Calculated properties

## amorphous InGaZnO4 generated with a cooling rate of 270 K/ps, O atom (neighbours Ga at 1.86 Å (which has 4 O), Zn at 1.92 Å (4 O), In at 2.22 Å (4 O); 2.57 Å from the defect) at an O vacancy holding one H (charge 0; as H on metal; the missing O was bonded to 2 In and 2 Zn; nearest metals Zn at 1.7 Å, Zn at 1.7 Å, In at 2.7 Å, Ga at 3.0 Å and In at 3.2 Å)
LAK on r2SCAN geometries results
remark: a learned potential made the glass; the structure isn't a minimum in HSE06; it may ionize in a larger cell; this form is never the stable one in HSE06
s-like net spin within the atom's PAW radius: 0.007 electrons
on-site p spin magnetisation within the PAW radius: 0.069 electrons